First-principles data

HSE06 run on near-interface oxygen vacancy in a-HfO2/a-Al2O3, site with 2 Al and 1 Hf neighbors in amorphous Al2O3, 0.9 Å away from interface 1, electron chemical potential at the a-HfO2 VBM, with respect to O2 molecules (remark: one site in one model; a lower structure may be missing; not checked against measurements) finished: formation energy (charge +2) = -0.70 eV
DD-PBE0 run on F_O defect in a-In-Ga-O (In/Ga = 3/1), Fermi level at the conduction band edge, reference states ½F2 and ½O2, oxygen site with original nearest neighbors Ga (1.82 Å) and In (2.23, 2.24 Å) (remark: a learned potential made the glass; not checked against measurements; one site in one model) finished: formation energy (charge +1) = -0.97 eV
rev-vdW-DF2 run on Rh(CH2CHCH2)2(CH2CHCH) on the (100) surface of rhodium (remark: this method missed its lab check; a bond is so stretched that an adsorbate may be little more than its pieces; some starts fell apart, so it may be short-lived) finished: formation energy (against Rh(s), CH4(g) and H2(g)) = 6.26 eV
r2SCAN+rVV10//rev-vdW-DF2 run on Co/Si-terminated CoSi2(110) with adsorbed CHC(CH)N (remark: the same calculation in rev-vdW-DF2 missed its lab check) finished: formation energy (against CH4(g), NH3(g) and H2(g)) = 3.37 eV
r2SCAN+rVV10//rev-vdW-DF2 run on Zr(cyclo[C(CH3)CHCCHCH]) adsorbed on Al-terminated D023-ZrAl3(110) (remark: the same calculation in rev-vdW-DF2 missed its lab check) finished: formation energy (against Zr(s), CH4(g) and H2(g)) = 5.41 eV
optB88-vdW//rev-vdW-DF2 run on Ir(C2H4)2Cp adsorbed on Ir(111) precovered with 3.7 NH per nm², 1.61 nm² surface supercell (remark: the same calculation in rev-vdW-DF2 missed its lab check on clean surfaces; the layer has a lower arrangement that the search missed; the search may have missed a lower arrangement of the layer) finished: formation energy (against Ir(C2H4)2Cp(g)) = -1.10 eV
HISS run on Hf_Si in the vicinity of the HfO2/Si(001) interface, 0.4 Å into the amorphous HfO2 from interface 2, the lower (001) face of Si against HfO2, at a site bonded to 2 O + 2 Si, Fermi level at the VBM of Si, against hcp Hf and Si (remark: one site in one model; includes a wider rearrangement of the stack; a hybrid's energy for a metal is a doubtful reference; not checked against measurements) finished: formation energy (charge +1) = -0.89 eV, formation energy (charge 0) = -0.24 eV, formation energy (charge -1) = 1.65 eV
optB88-vdW//rev-vdW-DF2 run on Hf(N(CH3)2)3(NH2)Cp adsorbed on Hf/N-terminated HfN(100) (remark: the same calculation in rev-vdW-DF2 missed its lab check) finished: formation energy (against Hf(s), CH4(g), NH3(g) and H2(g)) = 4.22 eV
HSE06 run on molecular O2 at an interstitial site in a-Ga-Zn-O (Ga:Zn atomic ratio 1:1), mean over positions adjacent to cavities, electron chemical potential at the CBM, measured from O2 gas (remark: a learned potential made the glass; not checked against measurements, and a related check on crystals missed; without dispersion) finished: formation energy (charge 0) = 0.98 eV, formation energy (charge -1) = 0.00 eV, formation energy (charge -2) = -0.92 eV
r2SCAN run on O vacancy near the interface between monoclinic ZrO2(001) and amorphous SiO2, ZrO2 on top, 0.6 Å into the amorphous SiO2 from interface 2, at a site bonded to 1 Si + 1 Zr, Fermi level at the VBM of monoclinic ZrO2, against O2 molecules (remark: one site in one model; not converged with the cell's size; not checked against measurements) finished: formation energy (charge +2) = -0.30 eV
optB88-vdW//rev-vdW-DF2 run on Ru(chd) adsorbed on Ru(10-15) precovered with 11.8 O per nm², 1.35 nm² cell, chd: 1,3-cyclohexadiene (remark: the same calculation in rev-vdW-DF2 missed its lab check on clean surfaces; the layer rearranges into a higher form than its reference, and a lower one may exist; the search may have missed a lower arrangement of the layer) finished: formation energy (against Ru(s), CH4(g) and H2(g)) = 5.24 eV
optB88-vdW//rev-vdW-DF2 run on Cl-precovered Mo(110) (8.9 Cl per nm²) with adsorbed CH2CH2I, 1.12 nm² surface supercell (remark: the same calculation in rev-vdW-DF2 missed its lab check on clean surfaces; the layer rearranges into a higher form than its reference, and a lower one may exist) finished: formation energy (against CH4(g), HI(g) and H2(g)) = 2.30 eV
RPBE//rev-vdW-DF2 run on SiH3 adsorbate on the Ni/Si-terminated NiSi(111) surface carrying 1.9 C2H5C5H4 per nm², 1.54 nm² surface supercell (remark: the same calculation in rev-vdW-DF2 missed its lab check on clean surfaces) finished: formation energy (against SiH4(g) and H2(g)) = -0.49 eV
optB88-vdW//rev-vdW-DF2 run on SiH2CH3 on Si-terminated tetragonal MoSi2(112) with 16.9 preadsorbed F atoms per nm², 1.24 nm² surface supercell (remark: the same calculation in rev-vdW-DF2 missed its lab check on clean surfaces; the surface itself rearranges; the layer rearranges into a higher form than its reference, and a lower one may exist; an adsorbed state may be short-lived; the layer has a lower arrangement that the search missed; may include a further rebuilding of the surface) finished: formation energy (against CH4(g), SiH4(g) and H2(g)) = 0.43 eV, change in adsorption energy from the clean surface (positive if weaker) = 1.09 eV
r2SCAN run on O at an interstitial site in amorphous In-Ga-Zn oxide (In:Ga:Zn = 2:1:2 at. ratio), at a site where it rests at charge 0 as a peroxide ion, with O bonded to Ga at 1.97 Å, In at 2.24 Å, and O bonded to Zn at 1.98 Å, Zn at 2.00 Å, Zn at 2.43 Å, Fermi level at the conduction band minimum, against ½O2 (remark: a learned potential made the glass; not checked against measurements, and a related check on crystals missed; a single hole may be bound too weakly; one site in one model; includes a lasting rearrangement of the glass) finished: formation energy (charge -1) = 0.19 eV
HISS run on Cu on In's site near the interface of amorphous HfO2 on amorphous In3GaZn2O8, 0.6 Å into the amorphous In3GaZn2O8 from interface 2, at a site bonded to 6 O, Fermi level at the VBM of amorphous In3GaZn2O8, against fcc Cu and tetragonal In (remark: one site in one model; includes a wider rearrangement of the stack; a hybrid's energy for a metal is a doubtful reference; not checked against measurements) finished: formation energy (charge +1) = 2.41 eV
PBEsol on r2SCAN geometries run on trigonal Ni2Al3 (P-3m1, #164), neutral Al monovacancy (VAl), chemical potentials bounded by the elemental phases or spontaneous vacancy formation, competing compounds not considered (remark: not checked against measurements) finished: formation energy (Ni-rich) = 2.12 eV, formation energy (Al-rich) = 3.15 eV
HISS run on interstitial H near the interface of nitrided SiO2 on Si(110), 0.5 Å into the amorphous SiO2 from interface 1, bonded to 1 N at charge +1, bonded to 1 Si at charge -1, Fermi level at the VBM of Si, against H2 molecules (remark: one site in one model; not checked against measurements) finished: formation energy (charge +1) = -0.60 eV, formation energy (charge -1) = 2.50 eV
HISS run on interstitial H near the interface of nitrided SiO2 on 4H-SiC(11-20), 6.8 Å into the 4H-SiC from interface 2, bonded to 1 C at charge +1, bonded to 4 Si at charge -1, Fermi level at the VBM of 4H-SiC, against H2 molecules (remark: one site in one model; its depth differs with its charge; not checked against measurements) finished: formation energy (charge -1) = 4.68 eV
optB88-vdW//rev-vdW-DF2 run on CH2C(CH)NH adsorbed on Al/Cu-terminated θ-CuAl2(101) (remark: the same calculation in rev-vdW-DF2 missed its lab check; a pose that displaces a surface atom is lower) finished: formation energy (against CH4(g), NH3(g) and H2(g)) = 3.25 eV
HISS run on V_Si near the Si2N2O/Si(001) interface, 2.3 Å past interface 1 into silicon, position bonded to 4 Si, electron chemical potential at the Si VBM, atomic chemical potential from Si (remark: one site in one model; a nearby site is lower; a lower state of another sort isn't counted; includes a wider rearrangement of the stack; not checked against measurements) finished: formation energy (charge +1) = 2.49 eV
RPBE//rev-vdW-DF2 run on AlH(CH3) on dmap-precovered Al/Ni-terminated NiAl(110) (2.4 dmap/nm²), 1.64 nm² cell, dmap: 1-dimethylamino-2-propoxide (remark: the same calculation in rev-vdW-DF2 missed its lab check on clean surfaces; the layer has a lower arrangement that the search missed) finished: formation energy (against Al(s) and CH4(g)) = -0.63 eV
r2SCAN+rVV10//rev-vdW-DF2 run on atomic H on H-precovered (15.4 nm⁻²) Co/Si-terminated CoSi(100), 1.17 nm² surface supercell (remark: the same calculation in rev-vdW-DF2 missed its lab check on clean surfaces; the slab's lower magnetic state isn't used) finished: formation energy (against H2(g)) = -0.05 eV, change in adsorption energy from the clean surface (positive if weaker) = 0.24 eV
r2SCAN run on tetragonal Ru2Al3 (I4/mmm, #139), neutral Al monovacancy (VAl), chemical potentials bounded by the elemental phases or spontaneous vacancy formation, competing compounds not considered (remark: not checked against measurements) finished: formation energy (Ru-rich) = 2.00 eV, formation energy (Al-rich) = 3.28 eV